crystal & system & functional & remark & result \\
\hline
model Ru native oxide: disordered RuO2 overlayer on Ru(0001), 3.8 OH per nm² & HfCl4 adsorbed on a full inhibitor layer of acetylacetone (enol) (bound by Hacac + OH* → C5H7O2* + H2O; 2.5 per nm²), less one molecule per cell,, 1.57 nm² cell & r2SCAN+rVV10 & not checked against measurements; one patch of a glass that a learned potential made & molecular adsorption energy (negative if bound) -2.19 eV \\
gaseous GeEt⁻ & triplet, anion of: ethylgermanium & ωB97X-D3(BJ) & - & zero-point energy 1.730 eV; lowest harmonic wavenumber 216 cm-1; highest harmonic wavenumber 3094 cm-1 \\
formation of In(SiF2CH3)(CH3)2 from In(CH3)3 and SiF2 via gas-phase insertion & - & PW6B95-D3(BJ)//ωB97X-D3(BJ) & - & reaction enthalpy at 298 K -179.1 kJ/mol \\
Ga-Zn-O in the amorphous phase (Ga:Zn at. ratio 5:1) & O atom (bonded to 3 Ga at 1.84 to 1.95 Å), defect-free, quenched sample 2 & r2SCAN meta-GGA & such values missed their lab check; a learned potential made the glass & quadrupole coupling C_Q of ¹⁷O 4.29 MHz; field-gradient asymmetry η 0.78 \\
(010) YF3 surface & reaction Y* + F* + HI(g) → YI* + HF(g) at a top Y atom (originally bonded to 8 F), 1.66 nm² cell & ωB97M-V//r2SCAN+rVV10 & not checked against measurements & reaction energy of the ligand's uptake 0.11 eV \\
gas-phase SiH4 activation by Ru(CH2CHCHCH2)(CO)2 through oxidative addition to yield RuH(CH2CHCHCH2)(SiH3)(CO)2 & - & PW6B95-D3(BJ)//ωB97X-D3(BJ) & the same calculation in ωB97M-V missed its lab check on transition metals' reaction enthalpies; the bond is only partly broken in the product & reaction enthalpy at 298 K -99.3 kJ/mol \\
bare Cu(111) & reaction HfCp(NMe2)3 → Hf(C5H5)(NMe2)2* + NMe2* (HfCp(NMe2)3 = (cyclopentadienyl)tris(dimethylamido)hafnium) at a full inhibitor layer of benzotriazole (bound by benzotriazole → C6H4N3* + ½ H2; 4.7 per nm²), less one molecule per cell,, 1.48 nm² cell, gas at 10 Pa & transition-state theory on rev-vdW-DF2//r2SCAN+rVV10 & not checked against measurements; a surface atom is drawn up, over an unknown barrier; from a constrained structure, not a true saddle; the inhibitors move aside, over an unknown barrier; with estimated vibrations & log10 of the rate constant of the reaction from the adsorbed state in s⁻¹ (250 °C) -18.6 \\
amorphous SiO2 with 4.1×10¹⁴ OH/cm² & reaction O-H* + Ru(EtCp)2 → O-Ru(EtCp)* + EtCpH (Ru(EtCp)2 = bis(ethylcyclopentadienyl)ruthenium) at a full inhibitor layer of methanesulfonic acid (bound by MeSO3H + OH* → CH3SO3* + H2O; 3.4 per nm²), less one molecule per cell,, 1.45 nm² cell & HSE06-D3(BJ)//r2SCAN+rVV10 & not checked against measurements; one patch of a glass that a learned potential made; the slab has a lower form & reaction energy (from the separated reactants to the adsorbed products) 1.19 eV; reaction energy (from the separated reactants to the separated products) 1.72 eV \\
the gas-phase dissociation BMe(AsH3)⁺ → B(AsH3) + CH3⁺ & - & ωB97M-V//ωB97X-D3(BJ) & not checked against measurements & dissociation energy at 0 K 7.04 eV \\
reaction Ru(acac)(CO)* → Ru(acac)* + CO* on Ru(10-15) & acac: acetylacetonate & harmonic transition-state theory on optB88-vdW//rev-vdW-DF2 & the same calculation in rev-vdW-DF2 missed its lab check on barriers & log10 of the forward rate constant in s⁻¹ (200 °C) 11.5; log10 of the forward rate constant in s⁻¹ (300 °C) 11.7; log10 of the forward rate constant in s⁻¹ (400 °C) 11.9; log10 of the backward rate constant in s⁻¹ (300 °C, per site at unit coverages) 11.9 \\
interstitial O near the interface of SiO2 on Si(110) & 7.9 Å into the Si from interface 1, bonded to 2 Si at charge 0, Fermi level at the VBM of Si, against O2 molecules & HSE06 hybrid DFT & one site in one model; not checked against measurements & formation energy (charge 0) -2.59 eV \\
In-doped tetragonal (P42/nmc) HfO2 with In on 6.25% of cation sites and compensating vacancies on 1.56% of O sites & stress-free, one quasi-random Hf30In2O63 cell & HSE06 on r2SCAN+rVV10 geometries & not checked against measurements; the tetragonal cell is distorted, and is tetragonal only on average & highest filled level relative to the polar Pca21 phase's (aligned at the anions) -0.02 eV; lowest empty level relative to the polar Pca21 phase's (aligned at the anions) 0.08 eV \\